Crystal  Space group  System  Theory  Result
MgSn  Pm-3m  on the lattice of InSn  HSE06  average DOS within approximately ±0.2 eV of the Fermi level 0.441 states/eV per atom
Ti2ZrSSe5  P3m1  -  r²SCAN+rVV10  average DOS within approximately ±0.2 eV of the Fermi level 0.154 states/eV per atom
tellurium  Pm-3m  at 3 gigapascals  HSE06  average DOS within approximately ±0.2 eV of the Fermi level 0.479 states/eV per atom; mean magnitude of the group velocity on the Fermi surface 17.85 10⁵ m/s
Co4ZrHf  F-43m  -  PBEsol  average DOS within approximately ±0.2 eV of the Fermi level 1.281 states/eV per atom; Voigt–Reuss–Hill shear modulus 103.6 GPa; VRH-averaged elastic modulus E 267.6 GPa; elastic constant C11 326.7 GPa; elastic constant C12 157.2 GPa; elastic constant C44 118.5 GPa
Rh  Im-3m  -  r²SCAN  average DOS within approximately ±0.2 eV of the Fermi level 1.501 states/eV per atom; mean magnitude of the group velocity on the Fermi surface 4.350 10⁵ m/s; spin polarisation of the electronic states near the Fermi level -35.92 %; maximum site-projected spin moment 0.780 μ_B; ΔE vs. FCC 328.6 meV/atom
PtCr3Hf2  R-3m  -  PBEsol  average DOS within approximately ±0.2 eV of the Fermi level 1.175 states/eV per atom; Voigt–Reuss–Hill shear modulus 79.00 GPa; VRH-averaged elastic modulus E 211.3 GPa; elastic constant C11 312.9 GPa; elastic constant C12 181.5 GPa; elastic constant C13 156.8 GPa
NiSn2  I4/mcm  -  PBEsol  average DOS within approximately ±0.2 eV of the Fermi level 0.473 states/eV per atom; Drude plasma energy ħω_p averaged over directions 5.657 eV; unscreened plasma energy in the basal plane 5.710 eV; Drude plasma frequency for light polarized along c 5.548 eV; ⟨ρλ⟩ (orientational average) 11.81 10⁻¹⁶ Ω m²; ρλ figure of merit for basal-plane transport 11.95 10⁻¹⁶ Ω m²
germanium monosulfide  Cmcm  -  rVV10  average DOS within approximately ±0.2 eV of the Fermi level 0.112 states/eV per atom
AlVB  Cmcm  -  vdW-DF2  average DOS within approximately ±0.2 eV of the Fermi level 0.623 states/eV per atom
AuTa5  C2/m  -  r²SCAN+rVV10  average DOS within approximately ±0.2 eV of the Fermi level 0.750 states/eV per atom
TiHf2Se4Te2  C2/m  -  vdW-DF3-opt2  average DOS within approximately ±0.2 eV of the Fermi level 0.293 states/eV per atom
La4In3Ga  R-3m  -  HSEsol+SOC  average DOS within approximately ±0.2 eV of the Fermi level 0.350 states/eV per atom
ZnNiRuTa  F-43m  -  PBEsol  average DOS within approximately ±0.2 eV of the Fermi level 0.734 states/eV per atom; mean magnitude of the group velocity on the Fermi surface 3.415 10⁵ m/s; elastic constant C11 211.4 GPa; elastic constant C12 235.1 GPa; elastic constant C44 97.83 GPa
AlAg5  P4/mmm  -  vdW-DF-C09  average DOS within approximately ±0.2 eV of the Fermi level 0.279 states/eV per atom
Ni2YGeP  I4mm  -  PBEsol  average DOS within approximately ±0.2 eV of the Fermi level 0.445 states/eV per atom; Voigt–Reuss–Hill shear modulus 75.48 GPa; VRH-averaged elastic modulus E 193.3 GPa; elastic constant C11 247.8 GPa; elastic constant C12 68.75 GPa; elastic constant C13 114.3 GPa
Al4NiPt2Rh  Cmmm  -  HISS+SOC  average DOS within approximately ±0.2 eV of the Fermi level 0.284 states/eV per atom
BiCdP  I212121  -  PBEsol  average DOS within approximately ±0.2 eV of the Fermi level 0.039 states/eV per atom
CaLaAu2As2  P-3m1  -  r²SCAN  average DOS within approximately ±0.2 eV of the Fermi level 0.365 states/eV per atom
palladosilicide (palladium silicide)  -  -  LDA  average DOS within approximately ±0.2 eV of the Fermi level 0.204 states/eV per atom
rock salt hafnium nitride  Fm-3m  +5.4% shear deformation between [001] and [110]  vdW-DF3-opt2  average DOS within approximately ±0.2 eV of the Fermi level 0.295 states/eV per atom; mean magnitude of the group velocity on the Fermi surface 10.86 10⁵ m/s; energy difference ΔE with respect to the unstrained lattice 12.78 meV/atom; shear stress component 6.522 GPa
NiAs-type scandium monotelluride  -  uniaxially strained by -1% along [1-100]  LAK  average DOS within approximately ±0.2 eV of the Fermi level 0.749 states/eV per atom; mean magnitude of the group velocity on the Fermi surface 3.166 10⁵ m/s
Ni2Nb  P6/mmm  -  LDA  average DOS within approximately ±0.2 eV of the Fermi level 1.342 states/eV per atom; mean magnitude of the group velocity on the Fermi surface 3.217 10⁵ m/s
Hf4Al  I4/m  -  HSE06  average DOS within approximately ±0.2 eV of the Fermi level 0.897 states/eV per atom; Voigt–Reuss–Hill shear modulus 57.46 GPa; VRH-averaged elastic modulus E 146.1 GPa; elastic constant C11 159.9 GPa; elastic constant C12 77.78 GPa; elastic constant C13 81.74 GPa
PtZr  Pmma  -  LDA  average DOS within approximately ±0.2 eV of the Fermi level 0.792 states/eV per atom; mean magnitude of the group velocity on the Fermi surface 4.241 10⁵ m/s
ZrRhPdAu  Pmmm  -1.6% uniaxial strain along [010]  SOGGA  average DOS within approximately ±0.2 eV of the Fermi level 0.158 states/eV per atom; mean magnitude of the group velocity on the Fermi surface 4.062 10⁵ m/s; energy difference ΔE with respect to the unstrained lattice 2.509 meV/atom; σ_uniaxial (tensile > 0) -3.160 GPa
Zn2LaP2  I4/mmm  using the LaCu2P2 cell parameters  LDA  average DOS within approximately ±0.2 eV of the Fermi level 0.345 states/eV per atom
Cu2ZrSi2  I4/mmm  -  PBEsol  average DOS within approximately ±0.2 eV of the Fermi level 0.253 states/eV per atom; Voigt–Reuss–Hill shear modulus 75.63 GPa; VRH-averaged elastic modulus E 195.8 GPa; elastic constant C11 242.4 GPa; elastic constant C12 106.4 GPa; elastic constant C13 117.5 GPa
theta-dinickel silicide  P63/mmc  -  r²SCAN  average DOS within approximately ±0.2 eV of the Fermi level 0.547 states/eV per atom
Ti3Ta2C2N3  P3m1  -  AM05  average DOS within approximately ±0.2 eV of the Fermi level 0.841 states/eV per atom; maximum site-projected spin moment 0.000 μ_B
MoNbS3Se  P3m1  uniaxial strain ∥ [11-20]: +1.5%, transverse dimensions constant  r²SCAN+D3(BJ)  average DOS within approximately ±0.2 eV of the Fermi level 0.491 states/eV per atom; energy difference ΔE with respect to the unstrained lattice 2.562 meV/atom; σ_uniaxial (tensile > 0) 2.755 GPa
Pt2MoW  Pmmm  -  LDA (VWN)  average DOS within approximately ±0.2 eV of the Fermi level 0.786 states/eV per atom; mean magnitude of the group velocity on the Fermi surface 3.779 10⁵ m/s
Pd2GeSi  P4mm  -  PBEsol  average DOS within approximately ±0.2 eV of the Fermi level 0.253 states/eV per atom; Voigt–Reuss–Hill shear modulus 48.22 GPa; VRH-averaged elastic modulus E 131.3 GPa; Drude plasma energy ħω_p averaged over directions 5.488 eV; unscreened plasma energy in the basal plane 5.234 eV; Drude plasma frequency for light polarized along c 5.964 eV